Calculated properties

At the GGA-PBE level, Al₂PAs (#160) (-2.4% biaxial strain in the (0001) plane) shows a lowest optical phonon at the zone centre (negative if imaginary) of 89.69 cm⁻¹.

At the MACE-MPA-0 (machine-learned potential) level, CdCuNiTi (#99) shows a volume of 15.1 Å³/atom.

At the B3PW91 level, YScO₃ (#156) (at 10 GPa) shows a calculated band gap of 5.77 eV. When YScO3 (amorphous) is measured, the band gap is 6.0 eV (film).

At the GGA-PBE level, ZnCd₂F₆ (#71) (at 12 GPa) shows a mean electron effective mass of 0.38 m_e.

At the GGA-PBEsol level, B2 IrAl shows a volume of 13.4 Å³/atom.

At the GGA-PBEsol level, R8 elemental tin (#148) shows a density of states within about 0.2 eV of the Fermi level of 0.214 states/eV per atom.

According to PBE0@PBE, CdZnS₂O₈ (#38) has a calculated smallest direct gap of 6.526 eV.

At the DFT-LDA level, Al₆AsSb₅ (#156) shows a hole mass (harmonic mean over directions) of 0.186 m_e.

According to GGA-PBEsol, Nb₂LiKO₆ (#146) has a calculated band gap of 2.65 eV.

According to PET-OMat-S+D3(BJ) (machine-learned potential), HfSiC₂ (#156) has a shear modulus (Hill average) of 37.92 GPa, a Young's modulus (Hill average) of 105.9 GPa, an elastic constant C11 of 297.5 GPa, an elastic constant C12 of 101.8 GPa, an elastic constant C13 of 98.57 GPa and an elastic constant C33 of 347.0 GPa.

According to GGA-PBE, FeMnAs (P42/nmc) (on the lattice of LiMnAs) has a net magnetic moment of 0.96 μB/atom.

At the r²SCAN level, PtMnSb (F-43m) shows a calculated band gap of 0.00 eV.

According to WC, an ultrathin sheet of CrPCl (remark: doubtful) has an electron affinity of 5.40 eV.

According to PBE+D3(BJ), Pt₃Ti₂Se₁₀ (#164) (+2.4% biaxial strain in the (0001) plane) has a lattice constant a of 3.764 Å, a lattice constant c of 25.70 Å, a density of 7.745 g/cm³, a mean distance to the nearest neighbour of 2.554 Å, a shortest distance from Se to its first shell of neighbours of 2.519 Å and a longest distance from Se to its first shell of neighbours of 2.616 Å.

According to GGA-PBEsol, Ni₄GeSi₃ (#4) (-4.5% biaxial strain in the (001) plane) has a lattice constant a of 4.970 Å, a lattice constant b of 5.344 Å, a lattice constant c of 7.115 Å, a density of 6.882 g/cm³, a mean distance to the nearest neighbour of 2.269 Å and a shortest distance from Si to its first shell of neighbours of 2.249 Å.

At the GGA-PBEsol level, Hf₂N₂S (#194) (-4.5% biaxial strain in the (0001) plane, other dimensions held) (remark: without LO-TO splitting) shows a highest zone-center phonon frequency of 733 cm-1.

According to HSE, Sc2AlN3 (P-3m1) (+2.4% uniaxial strain along [0001], other dimensions held) has a calculated band gap of 1.59 eV.

At the PW91 level, Mg₆S₃SeTe₂ (#156) shows a volume of 27.6 Å³/atom.

At the revTPSS level, MoSTe (R3m) (remark: doubtful: it includes the strain energy of another functional's geometry) shows a formation energy of -0.39 eV/atom.

At the Vashishta (force field) level, wurtzite indium monophosphide (-2% biaxial strain in the (0001) plane) shows an energy relative to the unstrained cell of 7.832 meV/atom and a mean in-plane stress, positive in tension of -2.501 GPa.

At the GGA-PBEsol level, AlCuRu (#216) shows a volume of 14.7 Å³/atom.

At the GGA-PBEsol level, In₂Sc₂YN₅ (#166) shows a lattice constant a of 3.280 Å, a lattice constant c of 39.78 Å, a density of 6.431 g/cm³, a mean distance to the nearest neighbour of 2.292 Å, a shortest distance from Y to its first shell of neighbours of 2.373 Å and a longest distance from Y to its first shell of neighbours of 2.373 Å.

At the GGA-PBEsol level, Nb₂TiHfN₄ (#10) (-1% uniaxial strain along [001]) shows a density of states within about 0.2 eV of the Fermi level of 0.390 states/eV per atom, an energy relative to the unstrained cell of 1.235 meV/atom and a uniaxial stress, positive in tension of -3.791 GPa.

According to PBE+D2, AlB3N4 (P-6m2) has a calculated smallest direct gap of 2.412 eV.